At the DFT-PBEsol level, a CoMn₅(100) slab (Cmmm) (7.0 Å film) (remark: doubtful) shows a workfunction of 4.47 eV.